Simulation summary

| crystal | space group | system | functional | remark | highest-frequency Γ mode without LO–TO splitting [cm^-1] |
|---|---|---|---|---|---|
| AgCuPS4 | I-4 | -4.5% biaxial strain in the (001) plane | PET-OMAD-S (machine-learned potential) | without LO-TO splitting | 510 |
| NbIrCo | P63/mmc | +2.4% uniaxial strain along [11-20] | DFT (PBEsol) | without LO-TO splitting | 255 |
| WNi2 | Immm | -2% biaxial strain in the (001) plane | r2SCAN meta-GGA | without LO-TO splitting | 287 |
| PbS2 | I4/mcm | - | r2SCAN meta-GGA | without LO-TO splitting | 499 |
| TiPd4 | I4/m | - | MACE-MPA-0 (machine-learned potential) | without LO-TO splitting | 191 |
| WTa2Pt | P4/mmm | - | PET-OMAD-S (machine-learned potential) | without LO-TO splitting | 184 |
| Cd4Pb2SSe5 | P3m1 | - | DFT (PBEsol) | without LO-TO splitting | 208 |
| RbAgH3 | I4/mmm | - | DFT (PBEsol) | without LO-TO splitting | 1507 |
| Lu3ScS8 | P1 | on the lattice of YLu3S8 | DFT (PBEsol) | without LO-TO splitting | 493 |
| D019 Ni3Sn | - | - | HSE06 hybrid DFT | without LO-TO splitting | 263 |
| InGa6P4Sb3 | Cm | - | MACE-MPA-0 (machine-learned potential) | without LO-TO splitting | 331 |
| Ba2SrO3 | Immm | - | rigid-ion Morse (force field) | without LO-TO splitting | 372 |